{"formula": "monoclinic ErPrS3", "sg": "No. 11", "xc": "r2SCAN meta-GGA", "energy offset between the first and second valence bands [eV]": 0.06}
{"formula": "TiTa4Mo5", "sg": "P4/mmm", "xc": "r2SCAN meta-GGA", "density of states at the Fermi energy including spin-orbit interaction [per eV per atom]": 0.93}
{"formula": "tetragonal FeMnLaGe2", "sg": "No. 119", "xc": "r2SCAN meta-GGA", "distance between the nearest iron and germanium atoms [Å]": 2.51, "distance between the nearest manganese and germanium atoms [Å]": 2.51, "distance between the nearest lanthanum and germanium atoms [Å]": 3.23}
{"formula": "trigonal MnAcIO6", "sg": "No. 149", "xc": "r2SCAN meta-GGA", "n(I 5p) per atom summed over filled states": 1.4, "iodine 5p band centre (filled states only, valence band top at zero) [eV]": -8.07, "n(O 2p) per atom summed over filled states": 4.8, "oxygen 2p band centre (filled states only, valence band top at zero) [eV]": -4.35}